First-principles data

formula & symmetry & system & functional & remark & result \\
\hline
monoclinic HgMg2Te4Zn & No. 8 & - & DFT (LDA) & doubtful: it includes the strain energy of another functional's geometry & formation enthalpy -0.53 eV atom⁻¹ \\
tetragonal ordered TiIn0.5Al0.5 & No. 123 & -0.8% (100) biaxial strain & DFT-r2SCAN & - & volume per atom 17.3 A^3/atom \\
tetragonal AgPdSr2 & No. 123 & - & vdW-DF3-opt1 & doubtful: it includes the strain energy of another functional's geometry & relative total energy (P21/m phase taken as zero) 38.45 meV/atom \\
rhombohedral NiPt3Te8 & No. 166 & - & DFT (LDA) & doubtful: it includes the strain energy of another functional's geometry & formation enthalpy -0.18 eV atom⁻¹ \\
orthorhombic BFe2Pd & No. 63 & - & DFT-PBEsol & - & ρ 9.084 g/cm³; mean nearest-neighbour distance 2.143 Å; lattice parameter a 3.051 Å; lattice parameter b 8.250 Å; cell length c 6.650 Å; mean distance between the iron site and the 2 closest atoms 2.099 Å \\
tetragonal AuCoNi2Pd4 & No. 99 & - & DFT-PBEsol & - & ρ 12.35 g/cm³; mean nearest-neighbour distance 2.594 Å; lattice parameter a 2.708 Å; cell length c 14.65 Å; mean distance between the gold site and the 12 closest atoms 2.807 Å \\
cubic Ru2SnZr & No. 225 & - & DFT-r2SCAN & - & bulk modulus K 209 GPa \\
trigonal Hg2P2Yb & No. 164 & - & MACE-MPA-0 (machine-learned potential) & - & lowest Γ-point phonon frequency excluding acoustic modes (imaginary reported as negative) 53.13 cm-1 \\
rhombohedral ordered InAs0.8Sb0.2 & No. 166 & - & DFT-PBEsol & - & mean density of states in a window of roughly ±0.2 eV centred on EF 0.546 states/eV per atom \\
orthorhombic CrTiZr & No. 74 & - & DFT-PBEsol & - & formation enthalpy 0.06 eV atom⁻¹ \\
Ta2SnO6 & C2/m & -2.4% biaxial strain in the (001) plane & DFT-PBEsol & - & harmonic average of the effective mass of holes over crystal directions 1.597 mₑ; strain energy Es 12.15 meV/atom; average in-plane stress (σxx + σyy)/2 (tensile > 0) -5.410 GPa \\
monoclinic Cl5RbZn2 & No. 5 & - & PET-MAD-S 1.6 (machine-learned potential) & - & GH 3.90 GPa; Young's modulus (Voigt–Reuss–Hill average) 10.22 GPa; VRH Poisson's ratio 0.309; vL (polycrystal) 2.200 km s⁻¹; S-wave velocity of the polycrystalline material 1.156 km s⁻¹; Debye temperature (elastic) 126.8 K \\